Computed values

With r²SCAN+rVV10//rev-vdW-DF2, we obtain for an atomic O adlayer on Si-terminated hexagonal MoSi2(10-11) (1.07 nm² surface supercell) (remark: not checked against measurements; the surface itself rearranges; may be far too high, as forms that rebuild the surface were set aside) an integral formation energy per adsorbate at 23.4 nm⁻², referred to gaseous O2 of -3.73 eV. Calculations on Ir(EtCp)(chd) adsorbed on Ir(211) precovered with 7.7 O per nm² (1.82 nm² cell, chd: 1,3-cyclohexadiene) with rev-vdW-DF2 yield a smallest bond length between C of the adsorbate and Ir of the surface of 2.26 angstrom, a max. C-C bond length (adsorbate) of 1.54 angstrom and a largest Ir-C bond length inside the adsorbate of 2.41 angstrom. Calculations on an O vacancy in amorphous In-Ga-Zn oxide (In:Ga:Zn = 4:1:1) (174-atom sample no. 1) with DD-PBE0 (remark: a learned potential made the glass; not checked against measurements; corrected for the glass's own relaxation) yield an EC − ε(+2/0) with each charge state at its lowest-energy site of -0.31 eV. Calculations on C on N's site next to interstitial H in wurtzite AlN in P63mc (charge 0, atom: Al with 3 N at 1.89 to 1.90 Å and 1 C at 1.94 Å, 1.9 Å from the defect) with HSE06 ΔSCF on r²SCAN geometries (remark: such values missed their lab check, which had only other elements) yield an Al 2p core-electron binding energy shift (ΔCEBE) relative to the pristine lattice of 0.11 eV. Calculations on Mg/Sn co-substituted wurtzite GaN with cation-site fractions of 8.33% Mg and 8.33% Sn (unstressed, disorder represented by a single Ga40Mg4Sn4N48 quasirandom cell) with PBEsol (remark: the same calculation in r2SCAN+rVV10 missed its lab check) yield an in-plane optical dielectric constant (perpendicular to c) of 6.11 and an electronic contribution-only relative permittivity ε∞,33, 3 ∥ c of 6.35. With CCSD(T)//PBE0-D3(BJ), we obtain for the gas-phase reaction GeCl4(thf) → GeCl4 + THF (thf: tetrahydrofuran) (remark: not checked against measurements; a ligand is only loosely held) a bond dissociation enthalpy at 298 K of 17.7 kJ/mol. With r²SCAN, we obtain for Ni_i in wurtzite GaN (net spin moment: 2 μB for charge +2, 1 μB for charge +1) (remark: one vibration describes it poorly; such barriers missed their lab check, and real ones can be far lower) a classical barrier to electron trapping by the defect in charge state +2, from configuration-coordinate curves of 0.45 eV, an activation barrier for capture of an electron at charge +2, Marcus model of 0.11 eV, a classical activation energy for hole capture at charge +1, from the CC diagram of 0.04 eV and a nonradiative hole capture barrier in the Marcus approximation, charge state +1 before capture of 0.01 eV. Calculations on an O atom (bonded to 2 Ga and 1 Zn; 2.93 Å from the defect) at an O vacancy (charge +2; the missing O was bonded to 1 In, 1 Ga and 2 Zn; nearest metals Ga at 2.2 Å, In at 2.4 Å, Zn at 2.7 Å, Zn at 2.9 Å and Ga at 3.3 Å) in amorphous InGaZnO4 quenched at 270 K/ps with r²SCAN (remark: not checked against measurements; a learned potential made the glass; without the cell's charged background, about 0.2 eV higher per unit of positive charge; with the core hole its sign may differ) yield an O 1s binding energy shift in the initial-state approximation, relative to the O mean in the pristine film of 0.19 eV and a change in the atom's initial-state O 1s binding energy on introducing the defect of 0.35 eV.